Calculated properties

| Compound | Space group | Theory | Result |
|---|---|---|---|
| Ho3Co4Ge13 | Pm-3n | r2SCAN | electrons per atom (filled shells, Ho 5d) 2.3; band centre from the Fermi level (filled shells, Ho 5d) -3.76 eV; electrons per atom (filled shells, Co 3d) 8.0; band centre from the Fermi level (filled shells, Co 3d) -2.16 eV; electrons per atom (filled shells, Ge 4s) 1.5; band centre from the Fermi level (filled shells, Ge 4s) -8.51 eV |
| BiSnHf | P4/nmm, #129 | r2SCAN+rVV10 | electrons per atom (filled shells, Hf 5d) 3.1; band centre from the Fermi level (filled shells, Hf 5d) -1.95 eV; electrons per atom (filled shells, Sn 5s) 1.3; band centre from the Fermi level (filled shells, Sn 5s) -7.68 eV; electrons per atom (filled shells, Sn 5p) 2.7; electrons per atom (filled shells, Bi 6s) 1.7 |